Computed values

A (110) slab of Fe-Co-Ni compound Fe2CoNi2 (I4/mmm) (7.0 Å thick film) was studied in GGA-PBEsol, where its density of states within about 0.2 eV of the Fermi level equals 1.163 states/eV per atom, its spin polarisation near the Fermi level equals -62.58 % and its largest spin moment on one atom equals 2.869 μB.